## (10-10)-cut slab of B4 (wurtzite, P63mc) GaN with 6 cationic layers and vacuum on both sides, 2×1 cell, bare, 1 Al_Ga per 33 Å² cell, dopants in the middle layers
one-shot HSE06 on r2SCAN+rVV10 orbitals and geometries results
remark: not checked against measurements; the k-mesh can miss a band edge
ionisation energy (mean of both faces): 6.51 eV
E_vac − E_CBM averaged over both faces: 3.60 eV
theoretical bandgap energy (counting any surface states): 2.92 eV

## vacuum-separated Hf0.5Zr0.5O2 (001) slab containing 6 cation planes and constructed from the antipolar orthorhombic structure (space group Pbca), indexed on the 10.0 × 5.2 × 5.1 Å cell, Hf and Zr in alternate planes, clean, 1 Sr-for-Hf substitution and 1 O vacancy per surface cell of 53 Å², dopants in the middle layers
one-shot HSE06 on r2SCAN+rVV10 orbitals and geometries results
remark: not checked against measurements; the doped film is only metastable; the k-mesh can miss a band edge
higher of the two faces' vacuum levels minus the valence band edge energy: 8.11 eV
ionization energy of the surface with the lower vacuum level: 7.86 eV
electron affinity χ on the side with the higher vacuum level: 2.94 eV
E_vac − E_CBM on the side where the vacuum level is lower: 2.68 eV
theoretical bandgap energy (counting any surface states): 5.17 eV

## unsupported 6-cation-layer Hf0.5Zr0.5O2 (-111) slab cleaved from the monoclinic P21/c phase, Hf and Zr alternating by plane, bare surfaces, substitutional Mg on Hf (1) and O vacancies (1) per 44 Å² cell, dopants in the middle of the film
one-shot HSE06 on r2SCAN+rVV10 orbitals and geometries results
remark: not checked against measurements; the k-mesh can miss a band edge
higher of the two faces' vacuum levels minus the valence band edge energy: 7.59 eV
ionization energy of the surface with the lower vacuum level: 7.41 eV
electron affinity χ on the side with the higher vacuum level: 2.83 eV
E_vac − E_CBM on the side where the vacuum level is lower: 2.66 eV
theoretical bandgap energy (counting any surface states): 4.76 eV

## unsupported 6-cation-layer (001) slab cleaved from ferroelectric o-ZrO2 (Pca21), polar axis c, 1×2 cell, 2 OH⁻ on the positive face and 2 H⁺ on the negative face, doped with 1 Ce for Zr per 53 Å² cell, dopants in the middle layers
r2SCAN+rVV10 results
remark: not checked against measurements; sensitive to the arrangement of H; the k-mesh can miss a band edge
surface ionization energy at the positive end of the polarization: 6.83 eV
E_vac − E_VBM at the negative polar surface: 5.70 eV
electron affinity (EA) on the face with positive polarisation charge: 4.67 eV
EA of the negatively polarized surface: 3.54 eV
theoretical bandgap energy (counting any surface states): 2.16 eV

## unsupported 8-cation-layer Hf0.5Zr0.5O2 (011) slab cleaved from the monoclinic P21/c phase, Hf planes alternating with Zr planes, HCl coverage: 1 per 38 Å² cell on each face
one-shot HSE06 on r2SCAN+rVV10 orbitals and geometries results
remark: not checked against measurements; sensitive to the arrangement of H; the k-mesh can miss a band edge
higher of the two faces' vacuum levels minus the valence band edge energy: 8.78 eV
ionization energy of the surface with the lower vacuum level: 8.69 eV
electron affinity χ on the side with the higher vacuum level: 3.20 eV
E_vac − E_CBM on the side where the vacuum level is lower: 3.11 eV
theoretical bandgap energy (counting any surface states): 5.58 eV

## unsupported 6-cation-layer (010) slab cleaved from ferroelectric o-Hf0.5Zr0.5O2 (Pca21), polar axis c, Hf and Zr in alternate planes, 2×1 cell, bare, doped with 2 Y for Hf and 1 O vacancy per 53 Å² cell, dopants in the outermost cation layer
r2SCAN+rVV10 results
remark: not checked against measurements; the k-mesh can miss a band edge
ionisation energy I for the face near the dopant sites: 6.41 eV
ionization potential on the side away from the dopants: 8.08 eV
electron affinity χ on the dopant side: 2.55 eV
surface electron affinity on the side of the slab furthest from the dopant atoms: 4.21 eV
theoretical bandgap energy (counting any surface states): 3.86 eV

## unsupported ultrathin film of rutile-phase TiO2 (P42/mnm) consisting of 6 cation planes parallel to (110), 2×1, no adsorbates, 2 Y_Ti + 1 V_O / 38 Å², dopants mid-film
r2SCAN+rVV10 results
remark: not checked against measurements; the k-mesh can miss a band edge
higher of the two faces' vacuum levels minus the valence band edge energy: 7.81 eV
ionization energy of the surface with the lower vacuum level: 7.15 eV
electron affinity χ on the side with the higher vacuum level: 5.83 eV
E_vac − E_CBM on the side where the vacuum level is lower: 5.17 eV
theoretical bandgap energy (counting any surface states): 1.98 eV

## unsupported 6-cation-layer (010) slab cleaved from ferroelectric o-ZrO2 (Pca21), polar c axis, 2×1 surface cell (54 Å²), unpassivated, 2 Y_Zr + 1 V_O per cell, Y in the surface cation layer
r2SCAN+rVV10 results
remark: not checked against measurements; the k-mesh can miss a band edge
ionisation energy I for the face near the dopant sites: 6.47 eV
ionization potential on the side away from the dopants: 7.99 eV
electron affinity χ on the dopant side: 2.57 eV
surface electron affinity on the side of the slab furthest from the dopant atoms: 4.09 eV
theoretical bandgap energy (counting any surface states): 3.90 eV

## unsupported 6-cation-layer Hf0.5Zr0.5O2 (001) slab cleaved from the monoclinic P21/c phase, 2×1 cell with Hf and Zr in alternating planes, unpassivated surfaces, 1 Ca replacing Hf and 1 O vacancy per 53-Å² cell, dopants in cation layer 2 counted from the side with the lower vacuum level before doping
r2SCAN+rVV10 results
remark: not checked against measurements; the k-mesh can miss a band edge
ionisation potential at the surface with the higher vacuum level before doping: 8.13 eV
IE on the side of the slab with the lower vacuum level before doping: 8.19 eV
electron affinity on the side that had the higher vacuum level in the undoped film: 4.13 eV
electron affinity at the face with the lower vacuum level before doping: 4.19 eV
theoretical bandgap energy (counting any surface states): 4.00 eV

## unsupported ultrathin film of rutile-phase TiO2 (P42/mnm) consisting of 6 cation planes parallel to (110), 2×1, no adsorbates, 1 Be_Ti + 1 V_O / 38 Å², dopants mid-film
r2SCAN+rVV10 results
remark: not checked against measurements; the k-mesh can miss a band edge
higher of the two faces' vacuum levels minus the valence band edge energy: 7.80 eV
ionization energy of the surface with the lower vacuum level: 7.70 eV
electron affinity χ on the side with the higher vacuum level: 5.38 eV
E_vac − E_CBM on the side where the vacuum level is lower: 5.28 eV
theoretical bandgap energy (counting any surface states): 2.42 eV

## zb-GaN (F-43m) (110) free-standing film of 10 cation layers, 3 HF adsorbed per side per 57 Å², (2×2) surface unit cell, indices of the 4.5 × 4.5 × 4.5 Å bulk cell
r2SCAN+rVV10 results
remark: not checked against measurements; sensitive to the arrangement of H; the k-mesh can miss a band edge
ionisation energy (mean of both faces): 7.11 eV
E_vac − E_CBM averaged over both faces: 5.14 eV
theoretical bandgap energy (counting any surface states): 1.96 eV

## unsupported 6-cation-layer (100) slab cleaved from ferroelectric o-HfO2 (Pca21), polar axis c, bare 1×2 supercell (51 Å²), 2 Dy_Hf and 1 V_O in the middle layers
r2SCAN+rVV10 results
remark: not checked against measurements; the doped film is only metastable; the k-mesh can miss a band edge; 4f levels left out
higher of the two faces' vacuum levels minus the valence band edge energy: 7.67 eV
ionization energy of the surface with the lower vacuum level: 7.25 eV
electron affinity χ on the side with the higher vacuum level: 3.82 eV
E_vac − E_CBM on the side where the vacuum level is lower: 3.40 eV
theoretical bandgap energy (counting any surface states): 3.85 eV

## a free-standing (-101) film of 8 cation layers cut from monoclinic (P21/c) ZrO2, with 4 H2O taken up on each face per 35 Å² cell
r2SCAN+rVV10 results
remark: not checked against measurements; some molecules are loosely bound and turn easily; sensitive to the arrangement of H; the k-mesh can miss a band edge
ionisation energy (mean of both faces): 7.03 eV
E_vac − E_CBM averaged over both faces: 2.79 eV

## unsupported 6-cation-layer Hf0.5Zr0.5O2 (-111) slab cleaved from the monoclinic P21/c phase, Hf and Zr in alternate planes, with 2 H2O taken up on each face, doped with 2 Gd for Hf and 1 O vacancy per 44 Å² cell, dopants in the second cation layer at the face with the higher vacuum level before doping
one-shot HSE06 on r2SCAN+rVV10 orbitals and geometries results
remark: not checked against measurements; sensitive to the arrangement of H; the k-mesh can miss a band edge; 4f levels left out
ionisation potential at the surface with the higher vacuum level before doping: 6.88 eV
IE on the side of the slab with the lower vacuum level before doping: 7.27 eV
electron affinity on the side that had the higher vacuum level in the undoped film: 1.36 eV
electron affinity at the face with the lower vacuum level before doping: 1.75 eV
theoretical bandgap energy (counting any surface states): 5.52 eV

## unsupported 6-cation-layer ZrO2 (-111) slab cleaved from the monoclinic P21/c phase, clean surfaces, 1 Zn substituting for Zr and 1 O vacancy per 44 Å² cell, dopants in the subsurface (second) cation layer
r2SCAN+rVV10 results
remark: not checked against measurements; the k-mesh can miss a band edge
ionisation energy I for the face near the dopant sites: 6.81 eV
ionization potential on the side away from the dopants: 6.84 eV
electron affinity χ on the dopant side: 2.88 eV
surface electron affinity on the side of the slab furthest from the dopant atoms: 2.90 eV
theoretical bandgap energy (counting any surface states): 3.93 eV

## a free-standing (001) film of 6 cation layers cut from polar orthorhombic (Pca21) ZrO2, polar axis c, 1×2 cell, with 2 × (OH⁻ added on the positive face and H⁺ added on the negative face), doped with 1 Ca for Zr and 1 O vacancy per 53 Å² cell, dopants in the outermost cation layer at the polarization's positive face
one-shot HSE06 on r2SCAN+rVV10 orbitals and geometries results
remark: not checked against measurements; the doped film is only metastable; sensitive to the arrangement of H; the k-mesh can miss a band edge
surface ionization energy at the positive end of the polarization: 7.99 eV
E_vac − E_VBM at the negative polar surface: 6.23 eV
electron affinity (EA) on the face with positive polarisation charge: 3.05 eV
EA of the negatively polarized surface: 1.30 eV
theoretical bandgap energy (counting any surface states): 4.93 eV

## unsupported 6-cation-layer HfO2 (001) slab cleaved from the monoclinic P21/c phase, 2×1 cell with bare faces: 1 Ba substituted for Hf, 1 V_O, 53 Å² cell, dopant layer = 2nd cation layer from the surface
r2SCAN+rVV10 results
remark: not checked against measurements; the k-mesh can miss a band edge
ionisation energy I for the face near the dopant sites: 7.48 eV
ionization potential on the side away from the dopants: 7.42 eV
electron affinity χ on the dopant side: 3.29 eV
surface electron affinity on the side of the slab furthest from the dopant atoms: 3.23 eV
theoretical bandgap energy (counting any surface states): 4.19 eV

## a free-standing (001) film of 6 cation layers cut from polar orthorhombic (Pca21) ZrO2, polar axis c, 1×2 cell, with 2 × (OH⁻ added on the positive face and H⁺ added on the negative face), doped with 1 Be for Zr and 1 O vacancy per 53 Å² cell, dopants in the outermost cation layer at the polarization's positive face
r2SCAN+rVV10 results
remark: not checked against measurements; includes a lasting rearrangement of the host; sensitive to the arrangement of H; the k-mesh can miss a band edge
surface ionization energy at the positive end of the polarization: 6.82 eV
E_vac − E_VBM at the negative polar surface: 5.71 eV
electron affinity (EA) on the face with positive polarisation charge: 2.83 eV
EA of the negatively polarized surface: 1.72 eV
theoretical bandgap energy (counting any surface states): 3.99 eV

## unsupported ultrathin film of rutile-phase SnO2 (P42/mnm) consisting of 6 cation planes parallel to (110), 2×1 cell, bare, 1 Ti_Sn per 43 Å² cell, dopants in the second cation layer
r2SCAN+rVV10 results
remark: not checked against measurements; the k-mesh can miss a band edge
ionisation energy I for the face near the dopant sites: 7.83 eV
ionization potential on the side away from the dopants: 7.67 eV
electron affinity χ on the dopant side: 6.50 eV
surface electron affinity on the side of the slab furthest from the dopant atoms: 6.34 eV
theoretical bandgap energy (counting any surface states): 1.33 eV

## isolated slab of 7 cation layers cleaved from bulk α-Al2O3 (corundum, R-3c) along the (0001) plane, indexed on a 4.8 × 4.8 × 13.0 Å cell, 2×2 cell, bare, doped with 2 N for O and 1 O vacancy per 78 Å² cell, dopants in the outermost cation layer
one-shot HSE06 on r2SCAN+rVV10 orbitals and geometries results
remark: not checked against measurements; the k-mesh can miss a band edge
ionisation energy I for the face near the dopant sites: 5.89 eV
ionization potential on the side away from the dopants: 5.29 eV
electron affinity χ on the dopant side: 1.93 eV
surface electron affinity on the side of the slab furthest from the dopant atoms: 1.34 eV
theoretical bandgap energy (counting any surface states): 3.95 eV

## t-HfO2 (001) slab in vacuum (P42/nmc, 6 cation layers), indices for (a, b, c) = (3.6, 3.6, 5.2) Å, 2 H2O(ads) per 25 Å² on each side
one-shot HSE06 on r2SCAN+rVV10 orbitals and geometries results
remark: not checked against measurements; the film left that phase as it relaxed, and what it became depends on the search; sensitive to the arrangement of H; the k-mesh can miss a band edge
ionisation energy (mean of both faces): 7.27 eV
E_vac − E_CBM averaged over both faces: 1.29 eV

## unsupported 6-cation-layer (111) slab cleaved from ferroelectric o-Hf0.5Zr0.5O2 (Pca21), polar c axis, alternate Hf and Zr layers, 1 × 2 in-plane cell, OH⁻/H⁺ passivation (2 of each, OH⁻ on the positive face, H⁺ on the negative face), 2 La-for-Hf substitution and 1 O vacancy per 91 Å² cell, dopants in the middle of the film
r2SCAN+rVV10 results
remark: not checked against measurements; sensitive to the arrangement of H; the k-mesh can miss a band edge
surface ionization energy at the positive end of the polarization: 6.54 eV
E_vac − E_VBM at the negative polar surface: 5.91 eV
electron affinity (EA) on the face with positive polarisation charge: 2.67 eV
EA of the negatively polarized surface: 2.04 eV
theoretical bandgap energy (counting any surface states): 3.87 eV

## unsupported 6-cation-layer HfO2 (001) slab cleaved from the monoclinic P21/c phase, 2×1 in-plane supercell, bare slab, 1 Nb replacing Hf plus 1 N replacing O in a 53 Å² cell, dopants in the film's middle layers
one-shot HSE06 on r2SCAN+rVV10 orbitals and geometries results
remark: not checked against measurements; the k-mesh can miss a band edge
higher of the two faces' vacuum levels minus the valence band edge energy: 8.17 eV
ionization energy of the surface with the lower vacuum level: 8.03 eV
electron affinity χ on the side with the higher vacuum level: 3.60 eV
E_vac − E_CBM on the side where the vacuum level is lower: 3.46 eV
theoretical bandgap energy (counting any surface states): 4.57 eV

## a free-standing (110) film of 4 cation layers cut from rutile (P42/mnm) GeO2, 2×1 cell, with 2 NH3 taken up on each face per 36 Å² cell
one-shot HSE06 on r2SCAN+rVV10 orbitals and geometries results
remark: not checked against measurements; sensitive to the arrangement of H; the k-mesh can miss a band edge
ionisation energy (mean of both faces): 6.92 eV
E_vac − E_CBM averaged over both faces: 2.62 eV
theoretical bandgap energy (counting any surface states): 4.30 eV